Computed values

| compound | system | functional | remark | initial-state Ga 1s binding-energy shift (relative to its element's mean in the defect-free film) [eV] | initial-state Ga 1s binding-energy shift (relative to the same atom without the defect) [eV] |
|---|---|---|---|---|---|
| am-Ga<sub>2</sub>O<sub>3</sub> | Ga atom (bonded to 5 O; 3.62 Å from the defect) at interstitial H (charge -1; as H on metal; nearest metals Ga at 1.6 Å, Ga at 2.8 Å, Ga at 2.9 Å, Ga at 3.0 Å and Ga at 3.2 Å) | r²SCAN | not checked against measurements; a learned potential made the glass; usually not the lowest form at this charge; without the cell's charged background, about 0.2 eV higher per unit of positive charge; with the core hole its sign may differ | -0.42 | -0.22 |
| amorphous In-Ga-Zn oxide (In:Ga:Zn = 4:2:3) | Ga atom (bonded to 4 O; 2.70 Å from the defect) at interstitial H (charge +1; as a hydroxyl; nearest metals In at 2.7 Å, Ga at 2.7 Å, In at 2.8 Å, In at 2.8 Å and Ga at 3.2 Å) | r²SCAN | not checked against measurements; a learned potential made the glass; without the cell's charged background, about 0.2 eV higher per unit of positive charge; with the core hole its sign may differ | 0.10 | 0.10 |
| low-density amorphous InGaZnO<sub>4</sub> (5.24 g/cm³) | Ga atom (bonded to 4 O; 3.78 Å from the defect) at an O vacancy holding one H (charge -1; as H on metal; the missing O was bonded to 2 Ga and 1 Zn; nearest metals Ga at 1.7 Å, Ga at 1.8 Å, Zn at 3.1 Å, Zn at 3.3 Å and In at 3.4 Å) | r²SCAN | not checked against measurements; a learned potential made the glass; metals trap two of the electrons, and in HSE06 such forms are almost never as stable as charge +1; without the cell's charged background, about 0.2 eV higher per unit of positive charge; with the core hole its sign may differ | -0.03 | -0.07 |
| amorphous oxide with a metal composition of In:Ga:Zn = 1:2:1 | Ga atom (bonded to 5 O; 1.96 Å from the defect) at an O vacancy (charge +2; the missing O was bonded to 3 Ga; nearest metals Ga at 2.0 Å, Ga at 2.1 Å, Ga at 2.2 Å, Zn at 2.7 Å and Zn at 3.1 Å) | r²SCAN | not checked against measurements; a learned potential made the glass; without the cell's charged background, about 0.2 eV higher per unit of positive charge; with the core hole its sign may differ | -0.14 | 0.06 |
| amorphous oxide with a metal composition of In:Ga:Zn = 2:2:1 | Ga atom (bonded to 5 O; 2.88 Å from the defect) at interstitial H (charge -1; as a hydroxyl; nearest metals Ga at 2.3 Å, In at 2.7 Å, Ga at 2.9 Å, In at 2.9 Å and Ga at 2.9 Å) | r²SCAN | not checked against measurements; a learned potential made the glass; metals trap two of the electrons, and in HSE06 such forms are almost never as stable as charge +1; without the cell's charged background, about 0.2 eV higher per unit of positive charge; with the core hole its sign may differ | -0.21 | 0.09 |
| amorphous oxide with a metal composition of In:Ga:Zn = 3:1:2 | Ga atom (bonded to 4 O; 3.87 Å from the defect) at interstitial H (charge +1; as a hydroxyl; nearest metals Zn at 2.3 Å, Zn at 2.3 Å, In at 2.6 Å, In at 2.9 Å and In at 3.0 Å) | r²SCAN | not checked against measurements; a learned potential made the glass; without the cell's charged background, about 0.2 eV higher per unit of positive charge; with the core hole its sign may differ | 0.37 | 0.16 |
| amorphous GaZnO_x (Ga/Zn = 2/1) | Ga atom (bonded to 4 O; 3.80 Å from the defect) at an O vacancy holding one H (charge -1; as H on metal; the missing O was bonded to 2 Ga and 1 Zn; nearest metals Ga at 1.4 Å, Zn at 1.5 Å, Ga at 2.1 Å, Zn at 3.1 Å and Ga at 3.3 Å) | r²SCAN | not checked against measurements; a learned potential made the glass; metals trap two of the electrons, and in HSE06 such forms are almost never as stable as charge +1; without the cell's charged background, about 0.2 eV higher per unit of positive charge; with the core hole its sign may differ | -0.30 | -0.03 |
| amorphous In-Ga oxide (In:Ga = 1:2) | Ga atom (bonded to 5 O; to 4 O without the defect; 2.91 Å from the defect) at interstitial H (charge -1; as a hydroxyl; nearest metals In at 2.6 Å, In at 2.7 Å, Ga at 2.9 Å, Ga at 3.0 Å and Ga at 3.2 Å) | r²SCAN | not checked against measurements; a learned potential made the glass; metals trap two of the electrons, and in HSE06 such forms are almost never as stable as charge +1; includes a lasting rearrangement of the glass; without the cell's charged background, about 0.2 eV higher per unit of positive charge; with the core hole its sign may differ | -0.25 | -0.17 |